First-principles data

NaCd$_4$As$_3$ [R-3m], mercury incorporated on the cadmium sublattice (3-fold site), 1 in 16
functional: r2SCAN+SOC
remark: doubtful: it includes the strain energy of another functional's geometry
substitution energy: 0.34 eV

MnFeSi(10-10) [P-62m], 21.8 Å film
functional: HSEsol
remark: doubtful
work function: 4.39 eV

Sr2AlNbO6 [Fm-3m], Hf substituting for Nb, 1 in 4
functional: PBEsol
substitution energy: 0.51 eV

WVS3Se [Imm2], neutral Se-on-W antisite, 24-atom cell
functional: r2SCAN+D3(BJ)
density of states within about 0.4 eV of the Fermi level: 0.258 states/eV per atom
spin polarisation near the Fermi level: -25.31 %
net spin moment of the cell: 3.903 μB
largest spin moment on one atom: 1.008 μB

Fe$_9$Co$_2$Pt [P4/mmm], manganese incorporated on the cobalt sublattice, 1 in 4
functional: HSE06
density of states within about 0.4 eV of the Fermi level: 0.328 states/eV per atom
spin polarisation near the Fermi level: -40.17 %
net spin moment of the cell: 62.66 μB
largest spin moment on one atom: 3.600 μB

ZrTaN$_3$(100) [Pnma], 11.4 Å film
functional: r2SCAN
ionization potential: 5.67 eV

Sn$_2$Si$_5$C$_6$Ge [Cm], gallium incorporated on the silicon sublattice (site 2 of 5), 10% Ga
functional: PBEsol
density of states within about 0.4 eV of the Fermi level: 0.051 states/eV per atom

In$_2$Al$_4$N$_3$P$_3$ [P3m1], neutral vacancy on the aluminum sublattice (site 3 of 4), 48-atom cell, from the pure elements
functional: HSE06
remark: doubtful: it includes the strain energy of another functional's geometry
defect formation energy: 5.65 eV

ZrPtSi2 [Cmcm], (001) surface, 5.9 Å film
functional: HISS
density of states within about 0.2 eV of the Fermi level: 0.539 states/eV per atom

BaSn$_5$Te$_6$(010) [C2/m], 13.6 Å film
functional: rev-vdW-DF2
ionization potential: 4.83 eV

In$_5$P$_4$As [C2/m], neutral oxygen interstitial, 30-atom cell
functional: mBEEF
density of states within about 0.4 eV of the Fermi level: 0.351 states/eV per atom

GaAlSeS [P3m1], neutral vacancy on the sulfur sublattice, 36-atom cell
functional: DD-r2SCANH+SOC
theoretical widest gap near the Fermi level: 1.744 eV
theoretical gap between filled and empty levels: 1.744 eV

Sr$_2$H$_2$BrI [P4mm], tellurium incorporated on the iodine sublattice, 1 in 8
functional: HSE06
theoretical widest gap near the Fermi level: 2.848 eV
theoretical gap between filled and empty levels: 1.349 eV
net spin moment of the cell: 1 μB
largest spin moment on one atom: 0.631 μB

NiSnSb [R-3m], lead incorporated on the antimony sublattice, 1 in 8
functional: HSE06
density of states within about 0.4 eV of the Fermi level: 0.407 states/eV per atom

MgPb$_3$S$_4$(11-20) [R-3m], 8.1 Å film
functional: HISS
electron affinity: 2.84 eV

Ga$_2$AlN$_3$(110) [C222$_1$], 8.5 Å film
functional: PBEsol
electron affinity: 5.68 eV

HfAuAl [F-43m], neutral vacancy on the gold sublattice, 48-atom cell, from the pure elements
functional: HSE06
remark: doubtful: it includes the strain energy of another functional's geometry
defect formation energy: 3.79 eV

TaSi$_2$ [P3$_1$12], ruthenium incorporated on the tantalum sublattice, 1 in 9
functional: PBEsol
density of states within about 0.4 eV of the Fermi level: 0.284 states/eV per atom

SnGeSb$_4$Te$_8$ [Pm], nanosheet, 2 layers
functional: rVV10
cleavage energy: 0.48 J/m²

HfS(110) [I4$_1$md], 13.1 Å film
functional: r2SCAN
electron affinity: 2.76 eV

CsTbS$_2$(11-20) [R-3m], 4.1 Å film
functional: PBEsol
net moment: 1.50 μB per atom

Mg$_4$As$_3$ [I-43d], neutral vacancy on the arsenic sublattice, 56-atom cell, Mg-rich
functional: optB88-vdW
remark: doubtful: it includes the strain energy of another functional's geometry
defect formation energy: -1.32 eV

Sr$_3$HfNb$_2$O$_9$ [P4/mmm], neutral vacancy on the niobium sublattice, 30-atom cell
functional: r2SCAN+SOC
density of states within about 0.4 eV of the Fermi level: 0.410 states/eV per atom

Sc4As3Se [Cmmm], I substituting for Se, 1 in 4
functional: HSE06
density of states within about 0.4 eV of the Fermi level: 0.251 states/eV per atom